{"formula": "VP2S6", "sg": "P1, triclinic", "case": "T = 600 K", "xc": "r2SCAN+rVV10", "grain-interior phonon thermal conductivity parallel to a at 100 nm grain size [W m⁻¹ K⁻¹]": 3.5, "intragranular κ_lat along the b axis (grain size 100 nm) [W m⁻¹ K⁻¹]": 3.4, "phonon thermal conductivity in the c direction inside one 100 nm grain [W m⁻¹ K⁻¹]": 1.2}
{"formula": "GaPSe2S2", "sg": "P1, triclinic", "case": "T = 600 K", "xc": "r2SCAN+rVV10", "grain-interior phonon thermal conductivity parallel to a at 100 nm grain size [W m⁻¹ K⁻¹]": 1.6, "intragranular κ_lat along the b axis (grain size 100 nm) [W m⁻¹ K⁻¹]": 1.6, "phonon thermal conductivity in the c direction inside one 100 nm grain [W m⁻¹ K⁻¹]": 2.0}
{"formula": "SrFe2S4O12", "sg": "P2/m, monoclinic", "case": "T = 300 K", "xc": "r2SCAN+U", "grain-interior phonon thermal conductivity parallel to a at 100 nm grain size [W m⁻¹ K⁻¹]": 1.9, "intragranular κ_lat along the b axis (grain size 100 nm) [W m⁻¹ K⁻¹]": 3.8, "phonon thermal conductivity in the c direction inside one 100 nm grain [W m⁻¹ K⁻¹]": 1.8}
{"formula": "AgNiIrF6", "sg": "P-31c", "case": "at 300 K", "xc": "r2SCAN+U", "grain-interior phonon thermal conductivity parallel to a at 100 nm grain size [W m⁻¹ K⁻¹]": 2.2, "intragranular κ_lat along the b axis (grain size 100 nm) [W m⁻¹ K⁻¹]": 2.2, "phonon thermal conductivity in the c direction inside one 100 nm grain [W m⁻¹ K⁻¹]": 0.78}
{"formula": "IrFeBr6", "sg": "P-31c, trigonal", "case": "T = 600 K", "xc": "r2SCAN+U+rVV10", "grain-interior phonon thermal conductivity parallel to a at 100 nm grain size [W m⁻¹ K⁻¹]": 1.5, "intragranular κ_lat along the b axis (grain size 100 nm) [W m⁻¹ K⁻¹]": 1.5, "phonon thermal conductivity in the c direction inside one 100 nm grain [W m⁻¹ K⁻¹]": 0.31}
{"formula": "PtSiS", "sg": "Pca21", "case": "at 300 K", "xc": "DFT (r2SCAN)", "grain-interior phonon thermal conductivity parallel to a at 100 nm grain size [W m⁻¹ K⁻¹]": 14, "intragranular κ_lat along the b axis (grain size 100 nm) [W m⁻¹ K⁻¹]": 9.5, "phonon thermal conductivity in the c direction inside one 100 nm grain [W m⁻¹ K⁻¹]": 15}
{"formula": "molybdenum ditelluride", "sg": "P-6m2, hexagonal", "case": "T = 600 K", "xc": "r2SCAN+rVV10", "grain-interior phonon thermal conductivity parallel to a at 100 nm grain size [W m⁻¹ K⁻¹]": 8.1, "intragranular κ_lat along the b axis (grain size 100 nm) [W m⁻¹ K⁻¹]": 8.1, "phonon thermal conductivity in the c direction inside one 100 nm grain [W m⁻¹ K⁻¹]": 0.30}
{"formula": "Ga2Ba4Te2S5", "sg": "P4/mbm, tetragonal", "case": "T = 300 K", "xc": "r2SCAN+rVV10", "grain-interior phonon thermal conductivity parallel to a at 100 nm grain size [W m⁻¹ K⁻¹]": 1.2, "intragranular κ_lat along the b axis (grain size 100 nm) [W m⁻¹ K⁻¹]": 1.2, "phonon thermal conductivity in the c direction inside one 100 nm grain [W m⁻¹ K⁻¹]": 1.4}
{"formula": "NiP2O7", "sg": "P21, monoclinic", "case": "T = 600 K", "xc": "r2SCAN+U", "grain-interior phonon thermal conductivity parallel to a at 100 nm grain size [W m⁻¹ K⁻¹]": 3.1, "intragranular κ_lat along the b axis (grain size 100 nm) [W m⁻¹ K⁻¹]": 2.0, "phonon thermal conductivity in the c direction inside one 100 nm grain [W m⁻¹ K⁻¹]": 2.2}
{"formula": "Sn2OF5", "sg": "C2/m, monoclinic", "case": "T = 300 K", "xc": "DFT (r2SCAN)", "grain-interior phonon thermal conductivity parallel to a at 100 nm grain size [W m⁻¹ K⁻¹]": 1.3, "intragranular κ_lat along the b axis (grain size 100 nm) [W m⁻¹ K⁻¹]": 1.4, "phonon thermal conductivity in the c direction inside one 100 nm grain [W m⁻¹ K⁻¹]": 1.0}
{"formula": "Ag2CaP4O12", "sg": "P4/nbm, tetragonal", "case": "T = 600 K", "xc": "DFT (r2SCAN)", "grain-interior phonon thermal conductivity parallel to a at 100 nm grain size [W m⁻¹ K⁻¹]": 1.2, "intragranular κ_lat along the b axis (grain size 100 nm) [W m⁻¹ K⁻¹]": 1.2, "phonon thermal conductivity in the c direction inside one 100 nm grain [W m⁻¹ K⁻¹]": 1.1}
{"formula": "wurtzite gallium antimonide", "sg": "P63mc, hexagonal", "case": "T = 300 K", "xc": "r2SCAN+rVV10", "grain-interior phonon thermal conductivity parallel to a at 100 nm grain size [W m⁻¹ K⁻¹]": 10, "intragranular κ_lat along the b axis (grain size 100 nm) [W m⁻¹ K⁻¹]": 10, "phonon thermal conductivity in the c direction inside one 100 nm grain [W m⁻¹ K⁻¹]": 9.1}